Simulation summary

| Crystal | Space group | Method | Bulk modulus K [GPa] |
|---|---|---|---|
| V₈Ir | I4/mmm | DFT (PBEsol) | 224 |